{"compound": "the aqueous cleavage of the Si-O bond of Si(OH)3-OGe(OH)3 (a cluster model of SiGe's oxide) by H2F3⁻", "system": "3 further explicit waters, etchant at 1 mol/L, associative path", "method": "ωB97M-V/C-PCM//B3LYP-D4", "remark": "this method missed its lab check", "maximum Gibbs energy rise from the reactants or any minimum to a later transition state at 25 °C [kJ/mol]": 43.4, "common logarithm of the transition-state theory (TST) rate per bond per second in 1 molar etchant at 25 °C": 5.2}
{"compound": "aqueous oxidation of the Si-Sb bond of SiH2(OH)-SbH2 (a cluster model of antimony-doped silicon) by H2O2 with F⁻", "system": "+3 explicit H2O, [preassociated etchant] = 1 M, stepwise oxidation", "method": "PBE0-D3(BJ)/SMD//B3LYP-D4", "remark": "this method missed its lab check", "maximum Gibbs energy rise from the reactants or any minimum to a later transition state at 25 °C [kJ/mol]": 66.4, "per-bond log10 TST rate (rate in s⁻¹) for 1 M preassociated etchant at T = 25 °C": 1.2}
{"compound": "H2O2-induced oxidation in water of the Ge–Si linkage in a Ge(SiH3)(OH)2–SiH3 cluster representing SiGe", "system": "1 mol L⁻¹ etchant, stepwise oxidation mechanism, no extra explicit waters", "method": "PBE0-D3(BJ)/SMD//B3LYP-D4", "remark": "this method missed its lab check; ωB97M-V's barriers for Ge and SiGe are far above those from measured etch rates", "maximum Gibbs energy rise from the reactants or any minimum to a later transition state at 25 °C [kJ/mol]": 111.4, "common logarithm of the transition-state theory (TST) rate per bond per second in 1 molar etchant at 25 °C": -6.7}
{"compound": "the aqueous cleavage of the Si-C bond of SiF3-C2H5 (a cluster model of a low-k film, as made or after a plasma) by HF2⁻", "system": "3 further explicit waters, etchant at 1 mol/L, an alternative to the lowest path found, associative path", "method": "ωB97M-V/C-PCM//B3LYP-D4", "remark": "this method missed its lab check", "maximum Gibbs energy rise from the reactants or any minimum to a later transition state at 25 °C [kJ/mol]": 129.8}
{"compound": "H3O⁺-promoted acid hydrolysis of the Si-F bond of the halogen-etched Si model cluster Si(SiH3)3-F in water", "system": "plus 4 explicit H2O, etchant conc. 1 M, proceeding associatively", "method": "ωB97M-V/SMD//B3LYP-D4", "remark": "this method missed its lab check; rough, as its top isn't a saddle; probably too high, as the hydronium must stay beside the bond", "maximum Gibbs energy rise from the reactants or any minimum to a later transition state at 25 °C [kJ/mol]": 69.4, "common logarithm of the transition-state theory (TST) rate per bond per second in 1 molar etchant at 25 °C": 0.6, "log10 k_Eyring (second order, per bond, k in L mol⁻¹ s⁻¹, dilute limit, 25 °C)": 0.6}
{"compound": "aqueous cleavage of the B-O bond of [B(OH)F2-OSiH3]⁻ (a cluster model of borosilicate glass) by HF with H3O⁺", "system": "3 extra explicit water molecules, etchant 1 M with components pre-complexed, dissociative route", "method": "ωB97M-V/C-PCM//B3LYP-D4", "remark": "this method missed its lab check", "maximum Gibbs energy rise from the reactants or any minimum to a later transition state at 25 °C [kJ/mol]": 50.2, "per-bond log10 TST rate (rate in s⁻¹) for 1 M preassociated etchant at T = 25 °C": 4.0}
{"compound": "Ge–O bond cleavage in Ge(OH)3-OGe(OH)3 (a cluster model of GeO2) by HF in aqueous solution", "system": "plus 2 explicit H2O, etchant conc. 1 M, proceeding associatively", "method": "PBE0-D3(BJ)/SMD//B3LYP-D4", "remark": "this method missed its lab check", "maximum Gibbs energy rise from the reactants or any minimum to a later transition state at 25 °C [kJ/mol]": 40.3, "common logarithm of the transition-state theory (TST) rate per bond per second in 1 molar etchant at 25 °C": 5.7}
{"compound": "the aqueous cleavage of the Si-Ge bond of SiH(OH)2-GeH3 (a cluster model of SiGe) by water (helped by H3PO4)", "system": "3 further explicit waters, etchant at 1 mol/L, associative path", "method": "LC-ωPBE-D3(BJ)/SMD//B3LYP-D4", "remark": "this method missed its lab check; ωB97M-V's barriers for Ge and SiGe are far above those from measured etch rates", "maximum Gibbs energy rise from the reactants or any minimum to a later transition state at 25 °C [kJ/mol]": 100.8, "common logarithm of the transition-state theory (TST) rate per bond per second in 1 molar etchant at 25 °C": -4.9}
{"compound": "the aqueous cleavage of the Si-O bond of Si(OH)3-OSiH3 (a cluster model of SiO2) by acid hydrolysis with H3O⁺", "system": "6 further explicit waters, etchant at 1 mol/L, an alternative to the lowest path found, associative path", "method": "LC-ωPBE-D3(BJ)/SMD//B3LYP-D4", "remark": "this method missed its lab check; probably too high, as the hydronium must stay beside the bond", "maximum Gibbs energy rise from the reactants or any minimum to a later transition state at 25 °C [kJ/mol]": 78.1}
{"compound": "Si–O scission in SiO2 by F⁻(aq) with NH4⁺(aq) (cluster model: Si(OSiH3)2(OH)-OH)", "system": "3 extra explicit H2O, [preassociated etchant] = 1 M, associative alternative to the lowest-energy path found", "method": "ωB97M-V/C-PCM//B3LYP-D4", "remark": "this method missed its lab check", "maximum Gibbs energy rise from the reactants or any minimum to a later transition state at 25 °C [kJ/mol]": 61.7}
{"compound": "Al–O bond-breaking reaction between OH⁻ and Al(OH)2(H2O)-OSi(OH)3 (aluminum silicate in the cluster approximation) under aqueous conditions", "system": "1 M etchant, +3 explicit H2O, hydrolytic cleavage", "method": "ωB97M-V/C-PCM//B3LYP-D4", "remark": "this method missed its lab check; the metal has fewer neighbors than in many solids, so may react far more easily than its film; the metal may hold too few waters; ωB97M-V's barriers on metals are below measured ones; forms with a further bridge, which can be much lower, were left out", "maximum Gibbs energy rise from the reactants or any minimum to a later transition state at 25 °C [kJ/mol]": 52.4, "common logarithm of the transition-state theory (TST) rate per bond per second in 1 molar etchant at 25 °C": 3.6}
{"compound": "the aqueous cleavage of the B-O bond of B(OH)2-OSi(OH)3 (a cluster model of borosilicate glass) by water", "system": "2 further explicit waters, in pure water, associative path", "method": "PBE0-D3(BJ)/SMD//B3LYP-D4", "remark": "this method missed its lab check", "maximum Gibbs energy rise from the reactants or any minimum to a later transition state at 25 °C [kJ/mol]": 65.3, "log10(k_Eyring/s⁻¹) per bond at 25 °C in pure water": 1.4}
{"compound": "attack by the O atom of aqueous NH2OH on In2O3 (modeled by the In(OH)2(H2O)-OIn(OH)2(H2O) cluster) with rupture of the In–O bond", "system": "3 addl. explicit H2O, 1 M etchant, alt. path (not lowest found), ligand association at the metal first", "method": "PBE0-D3(BJ)/SMD//B3LYP-D4", "remark": "this method missed its lab check; the metal has fewer neighbors than in many solids, so may react far more easily than its film; the metal may hold too few waters; ωB97M-V's barriers on metals are below measured ones; forms with a further bridge, which can be much lower, were left out", "maximum Gibbs energy rise from the reactants or any minimum to a later transition state at 25 °C [kJ/mol]": 51.6}
{"compound": "the aqueous cleavage of the Sc-N bond of ScCl2(H2O)-NHSc(OH)2(H2O) (a cluster model of ScN) by HF", "system": "3 further explicit waters, etchant at 1 mol/L, a path on which the metal first binds the new group", "method": "r²SCAN-D4/SMD//B3LYP-D4", "remark": "this method missed its lab check; the metal has fewer neighbors than in many solids, so may react far more easily than its film; the metal may hold too few waters; ωB97M-V's barriers on metals are below measured ones; forms with a further bridge, which can be much lower, were left out", "maximum Gibbs energy rise from the reactants or any minimum to a later transition state at 25 °C [kJ/mol]": 54.8, "common logarithm of the transition-state theory (TST) rate per bond per second in 1 molar etchant at 25 °C": 3.2}
{"compound": "breaking of the Ti-O bond by HF(aq) in titanium silicate modeled as the cluster Ti(OSiH3)2(OH)-OSiH3", "system": "3 additional explicit water molecules, 1 M etchant, pathway in which the metal first binds the incoming group", "method": "ωB97M-V/SMD//B3LYP-D4", "remark": "this method missed its lab check; the metal has fewer neighbors than in many solids, so may react far more easily than its film; the metal may hold too few waters; ωB97M-V's barriers on metals are below measured ones; forms with a further bridge, which can be much lower, were left out", "maximum Gibbs energy rise from the reactants or any minimum to a later transition state at 25 °C [kJ/mol]": 51.7, "common logarithm of the transition-state theory (TST) rate per bond per second in 1 molar etchant at 25 °C": 3.7}
{"compound": "aqueous-phase Si–O bond scission by H2O, assisted by NH3, in the Si(OH)3–OB(OH)2 cluster model of borosilicate glass", "system": "plus 3 explicit H2O, etchant conc. 1 M, proceeding associatively", "method": "r²SCAN-D4/SMD//B3LYP-D4", "remark": "this method missed its lab check", "maximum Gibbs energy rise from the reactants or any minimum to a later transition state at 25 °C [kJ/mol]": 47.6, "common logarithm of the transition-state theory (TST) rate per bond per second in 1 molar etchant at 25 °C": 4.4}
{"compound": "aqueous Si-H bond oxidation of SiF3-H by H2O2 (with NH3)", "system": "explicit solvation +3 H2O, 1 M etchant, components pre-bound, alternative to the lowest path located, stepwise oxidation", "method": "DLPNO-CCSD(T)/CBS//B3LYP-D4 plus ωB97M-V/SMD solvation", "remark": "this method missed its lab check; rough, as a constrained structure stands in for a saddle", "maximum Gibbs energy rise from the reactants or any minimum to a later transition state at 25 °C [kJ/mol]": 64.4}
{"compound": "the aqueous oxidation of the Ge-Si bond of GeH2F-SiH3 (a cluster model of SiGe) by HO2⁻", "system": "3 further explicit waters, etchant at 1 mol/L, an alternative to the lowest path found, multistep oxidation", "method": "PBE0-D3(BJ)/SMD//B3LYP-D4", "remark": "this method missed its lab check; rough, as a constrained structure stands in for a saddle; the vibrations don't confirm a saddle; ωB97M-V's barriers for Ge and SiGe are far above those from measured etch rates", "maximum Gibbs energy rise from the reactants or any minimum to a later transition state at 25 °C [kJ/mol]": 39.0}
{"compound": "Si-H bond cleavage in SiH(SiH3)2-H (Si cluster model) by aqueous HF", "system": "plus 4 explicit H2O, etchant conc. 1 M, proceeding associatively", "method": "LC-ωPBE-D3(BJ)/SMD//B3LYP-D4", "remark": "this method missed its lab check", "maximum Gibbs energy rise from the reactants or any minimum to a later transition state at 25 °C [kJ/mol]": 89.4, "common logarithm of the transition-state theory (TST) rate per bond per second in 1 molar etchant at 25 °C": -2.9}
{"compound": "oxidative attack of HO2⁻ on the Si–Si bond of the Si(SiH3)F2–SiH3 cluster model of Si in water", "system": "with 6 extra water molecules treated explicitly, 1 mol L⁻¹ etchant, oxidation via a multistep mechanism", "method": "ωB97M-V/SMD//B3LYP-D4", "remark": "this method missed its lab check; another of the molecules may react from a side branch more easily", "maximum Gibbs energy rise from the reactants or any minimum to a later transition state at 25 °C [kJ/mol]": 30.5, "common logarithm of the transition-state theory (TST) rate per bond per second in 1 molar etchant at 25 °C": 7.4}
{"compound": "aqueous cleavage of the Si-N bond of the silicon-rich nitride cluster model Si(SiH3)2(NH2)-NHSiH3 by HF", "system": "extra explicit waters: 3, etchant: 1 M, mechanism: associative, path: alternative to the lowest found", "method": "PBE0-D3(BJ)/SMD//B3LYP-D4", "remark": "this method missed its lab check; rough, as a constrained structure stands in for a saddle; ωB97M-V's Si-N barriers are far below those from measured etch rates", "maximum Gibbs energy rise from the reactants or any minimum to a later transition state at 25 °C [kJ/mol]": 71.7}
{"compound": "Ti–N bond breaking by OH⁻(aq) in the Ti(OH)3-NHTi(OH)3 cluster model of an oxidized Ti nitride surface", "system": "1 M etchant, +3 explicit H2O, hydrolytic cleavage", "method": "PBE0-D3(BJ)/SMD//B3LYP-D4", "remark": "this method missed its lab check; the metal has fewer neighbors than in many solids, so may react far more easily than its film; the metal may hold too few waters; ωB97M-V's barriers on metals are below measured ones; forms with a further bridge, which can be much lower, were left out", "maximum Gibbs energy rise from the reactants or any minimum to a later transition state at 25 °C [kJ/mol]": 6.4, "common logarithm of the transition-state theory (TST) rate per bond per second in 1 molar etchant at 25 °C": 11.7}
{"compound": "cleavage of the Si–C bond in Si(OSiH3)2(OH)-CH3, a molecular model of low-k organosilicate glass, by aqueous HF + H3O⁺", "system": "3 more waters included explicitly, 1 mol dm⁻³ etchant with its components already associated, proceeds associatively", "method": "PBE0-D3(BJ)/SMD//B3LYP-D4", "remark": "this method missed its lab check", "maximum Gibbs energy rise from the reactants or any minimum to a later transition state at 25 °C [kJ/mol]": 165.3, "per-bond log10 TST rate (rate in s⁻¹) for 1 M preassociated etchant at T = 25 °C": -16.2}
{"compound": "aqueous-phase Si–O bond-breaking reaction between H3PO4 and Si(OH)3-OH", "system": "plus 2 explicit H2O, etchant conc. 1 M, proceeding associatively", "method": "DLPNO-CCSD(T)/CBS//B3LYP-D4 plus ωB97M-V/SMD solvation", "remark": "this method missed its lab check", "maximum Gibbs energy rise from the reactants or any minimum to a later transition state at 25 °C [kJ/mol]": 61.4, "common logarithm of the transition-state theory (TST) rate per bond per second in 1 molar etchant at 25 °C": 2.0}